First-principles data

| Formula | Space group | System | Method | Remark | Surface energy γ [J/m2] |
|---|---|---|---|---|---|
| CaRhZn | Pnma | (010) surface, 4.4 Å film | r2SCAN+SOC | doubtful: it includes the strain energy of another functional's geometry | 0.91 |
| Co1 Cu1 O3 | R-3 | (11-20) facet, 4.8 Å thick film | PBEsol | doubtful | 1.10 |
| ordered In0.5Al0.5Se | C2/c | (001) facet, 22.1 Å thick film | PET-OMat-S (machine-learned potential) | - | 0.34 |
| B3 Ir2 | P63/mmc | (10-10) facet, 5.4 Å thick film | vdW-DF2 | doubtful: it includes the strain energy of another functional's geometry | 1.23 |
| P1 Rh1 Ta1 | Pnma | (010) facet, 3.7 Å thick film | rev-vdW-DF2 | doubtful: it includes the strain energy of another functional's geometry | 2.28 |
| Ca1 Se4 Y2 | Imma | (110) facet, 11.6 Å thick film | PBEsol | - | 0.44 |
| Cu2 Ni1 Pd1 | R-3m | (10-10) facet, 6.7 Å thick film | HSE06 | doubtful: it includes the strain energy of another functional's geometry | 1.47 |
| Ge1 Ru1 Si1 | P4/nmm | (001) facet, 10.7 Å thick film | r2SCAN | - | 1.15 |
| Al4 Ni1 Pt1 Ru2 | P4mm | (110) facet, 8.5 Å thick film | MACE-MPA-0 (machine-learned potential) | - | 1.76 |
| La3Co | Pnma | (100) surface, 10.4 Å film | r2SCAN+SOC | doubtful: it includes the strain energy of another functional's geometry | 0.94 |
| Cd1 Hg2 O6 Se1 | P-1 | (001) facet, 13.9 Å thick film | HSE06 | - | 0.23 |
| Hf3 Rh2 Ta1 | P4/mmm | (110) facet, 4.6 Å thick film | r2SCAN+SOC | doubtful: it includes the strain energy of another functional's geometry | 1.87 |
| As1 Rh1 S1 | Pmn21 | (010) facet, 9.4 Å thick film | HSE06 | doubtful: it includes the strain energy of another functional's geometry | 1.98 |
| Co1 Sn1 | P63/mmc | (10-10) facet, 13.3 Å thick film | PBEsol | - | 1.43 |
| As2 O6 Ra1 | P-31m | (10-11) facet, 13.9 Å thick film | r2SCAN | - | 0.52 |
| Hf1 N2 Ti2 | Immm | (010) facet, 8.2 Å thick film | PET-OMAD-S (machine-learned potential) | - | 1.83 |
| ordered AlP0.4As0.6 | C2 | (100) facet, 13.3 Å thick film | r2SCAN | - | 1.68 |
| As1 Ga1 In4 P4 | I-4m2 | (100) facet, 8.2 Å thick film | HISS+SOC | doubtful: it includes the strain energy of another functional's geometry | 0.74 |
| Ga1 In8 Sn6 | R-3 | (0001) facet, 12.7 Å thick film | LDA | doubtful: it includes the strain energy of another functional's geometry | 0.51 |
| NbNiB2 | Pnma | (001) surface, 8.1 Å film | SevenNet-l3i5 (machine-learned potential) | - | 2.61 |
| As2 Be2 Li1 Na1 | P-3m1 | (11-20) facet, 9.5 Å thick film | sX-LDA | doubtful: it includes the strain energy of another functional's geometry | 0.73 |
| N2 S2 Se1 Y4 | C2/m | (010) facet, 3.8 Å thick film | PBEsol | - | 0.92 |
| Al3 Ga2 Mg2 | C2/m | (100) facet, 9.4 Å thick film | PET-MAD-S 1.6 (machine-learned potential) | - | 0.78 |
| linzhiite (iron disilicide) | - | (001) facet, 20.4 Å thick film | PET-MAD-S 1.6 (machine-learned potential) | - | 1.93 |
| Ag8 In1 | I4/mmm | (001) facet, 8.3 Å thick film | mBEEF | doubtful: it includes the strain energy of another functional's geometry | 0.77 |
| Ag2 O6 Te1 Zn2 | C2/m | (010) facet, 4.6 Å thick film | LDA | doubtful: it includes the strain energy of another functional's geometry | 0.82 |
| NbCuTe2 | P21/m | (010) surface, 5.7 Å film | r2SCAN+SOC | doubtful: it includes the strain energy of another functional's geometry | 0.48 |
| Cu2Al | P-3m1 | (10-10) surface, 10.7 Å film | PET-OMAD-S (machine-learned potential) | - | 1.61 |
| BiSO | I4/mmm | (100) surface, 3.9 Å film | r2SCAN | - | 0.38 |
| Al2 Ba3 Ge1 Si1 | Imm2 | (100) facet, 10.7 Å thick film | LDA | doubtful: it includes the strain energy of another functional's geometry | 1.00 |
| C3 Si2 W1 | I-4m2 | (100) facet, 6.2 Å thick film | HSE06 | doubtful: it includes the strain energy of another functional's geometry | 1.75 |
| Br4 Cl2 Re1 Tl2 | C2/m | (110) facet, 11.5 Å thick film | PET-OMat-S (machine-learned potential) | not the ground state | 0.02 |